Calculated properties

Si(110) with an adlayer of H, band of the bend of GeH bonded to three Si (2 modes per cell) at the reacting site before the step H* + H* → H2(g) (at two bonded surface atoms (Si-H and Ge-H)), simulation cell of 1.3 nm² by r2SCAN+rVV10 -> intensity-weighted band center in the harmonic approximation 581 1/cm, ν̃_harm with H replaced by ²H 417 1/cm
low quartz (SiO₂), pair made of an interstitial hydrogen atom and the silicon vacancy (Hᵢ–V_{Si}), charge -3, C1 symmetry, local vibrational mode: the highest of 3, mainly a stretch of O-H by r2SCAN (remark: may depend on the cell's size and k-points; rough, as the stretch pulls hard on its neighbours) -> vibrational frequency in the harmonic approximation 2249 1/cm, harmonic LVM frequency ω after D-for-H substitution at the defect 1668 1/cm, harmonic vibrational frequency with ¹⁸O substituted for ¹⁶O at an O site 1.05 Å from the defect H atom 2239 1/cm
4H-SiC, pair made of an interstitial nitrogen atom and phosphorus at the silicon position (Nᵢ–P_{Si}), 4H polytype, charge 0, Cs symmetry, local vibrational mode: the 2nd highest of 3 by HSE06 at r2SCAN's lattice (remark: may lie within the host's longitudinal optical band) -> vibrational frequency in the harmonic approximation 1014 1/cm
NH₂/NH-terminated β-Si₃N₄(0001) (6.0 NH₂ nm⁻², 6.0 NH nm⁻²), band of the N-H stretch of weakly hydrogen-bonded NH bonded to two Si (one mode per cell) at the reacting site after the step N-H* + MoF6 → N-MoF5* + HF, simulation cell of 1.5 nm² by rev-vdW-DF2 (remark: such values missed their lab check in r2SCAN+rVV10; the product may have lower forms) -> vibrational frequency in the harmonic approximation 3353 1/cm
hydroxylated m-HfO₂(1̄11) (2.3 terminal OH and 2.3 μ-OH per nm²), gain peak (mostly the symmetric C-O stretch of O bonded to C and Hf) in the infrared difference spectrum (after less before, reacting groups only, field normal to the surface, 20 cm-1 line width) of the step OH* + CF3COOH → O2CCF3* + H2O, simulation cell of 1.3 nm² by r2SCAN+rVV10 (remark: such values missed their lab check in r2SCAN+rVV10; the product may have lower forms) -> vibrational frequency in the harmonic approximation 1462 1/cm